At the r2SCAN level, NiSrSO6 (space group P312, no. 149) shows a bulk modulus K of 132 GPa.
According to HSE06, Al2Li3La (space group P6/mmm, no. 191) (+1% uniaxial strain along [11-20], other dimensions held) has a strain energy E_s of 0.102 meV atom⁻¹ and an axial stress under uniaxial loading (tensile positive) of 0.073 GPa.
According to PBEsol, CoMn2Si (space group I4/mmm, no. 139) (remark: doubtful) has a bulk modulus K of 229 GPa.
At the r²SCAN+SOC level, C11b niobium disilicide (space group I4/mmm, no. 139) (+6.75% shear strain between [100] and [001]) shows a near-Fermi-level density of states (DOS, window half-width ≈ 0.2 eV) of 0.298 states/eV per atom and a mean Fermi speed of 7.101 10⁵ m/s.
At the r2SCAN level, TaAu3Te4 (space group P-42m, no. 111) (-1% biaxial strain in the (001) plane) shows an average volume per atom of 28.5 Å³ per atom.
At the MACE-MPA-0 (machine-learned potential) level, GaIn5P4Sb2 (space group Pmm2, no. 25) shows an average volume per atom of 28.5 Å³ per atom.
At the r2SCAN level, MoSn3S6Se2 (space group C2/m) (at 2 GPa) shows an a of 12.60 Å, a lattice parameter b of 7.404 Å, a cell parameter along the c axis of 7.228 Å, a volumetric mass density of 4.830 g/cc, a ⟨d_NN⟩ of 2.510 Å and a shortest Sn nearest-neighbour distance of 2.576 Å.
According to r2SCAN, PtPd2C2 (space group C2, no. 5) (on the lattice of Pd2PtB2) has a near-Fermi-level density of states (DOS, window half-width ≈ 0.2 eV) of 0.390 states/eV per atom.
At the r2SCAN level, C14H26NiO6 (space group P-1, no. 2) shows a theoretical bandgap of 2.62 eV.
According to PBEsol, Al4Cu2Co (space group C2/m, no. 12) has a lowest optical phonon frequency at Γ (imaginary shown as negative) of 80.12 cm⁻¹.
At the PBEsol level, YGeTaO6 (space group P4_2nm, no. 102) shows an elastic modulus C13 of 130.5 GPa, an elastic modulus C33 of 446.6 GPa, an elastic modulus C44 of 71.38 GPa, a Poisson's ratio from the Hill-averaged bulk and shear moduli of 0.305, a polycrystalline longitudinal sound velocity of 6.867 km/s and a S-wave velocity of the polycrystalline material of 3.636 km/s.
At the r²SCAN+rVV10 level, PtReS3Se (space group P3m1, no. 156) (remark: doubtful: the cell is unstable against strain in DFT) shows an elastic modulus C11 of 86.34 GPa, an elastic modulus C12 of 98.17 GPa, an elastic modulus C13 of 23.64 GPa, an elastic modulus C33 of 32.73 GPa and an elastic modulus C44 of 21.40 GPa.